Calculations on Ti4C2ON (R-3m) with r2SCAN yield a magnetic moment per atom of 0.0 μB/atom.
Calculations on FeV2O6 (C2/c) with r2SCAN+U (remark: the magnetic order is undecided) yield a magnetic moment per atom of 0.4 μB/atom.
Calculations on LaTeS (P4/nmm) with r2SCAN yield a magnetic moment per atom of 0.0 μB/atom.
With vdW-DF3-opt2, we obtain for HfTe5 (Cmcm) a magnetic moment per atom of 0.0 μB/atom.
With r2SCAN+rVV10, we obtain for SrB2O4 (P63/mcm) a magnetic moment per atom of 0.0 μB/atom.
Calculations on BaPbMnReO6 (Imm2) with r2SCAN yield a magnetic moment per atom of 0.0 μB/atom.
With r2SCAN+rVV10, we obtain for ordered Mg0.5Zn0.5Sb2 (F222) a magnetic moment per atom of 0.0 μB/atom.
With r2SCAN, we obtain for DyTaO4 (P2/c) (remark: 4f moments left out) a magnetic moment per atom of 0.0 μB/atom.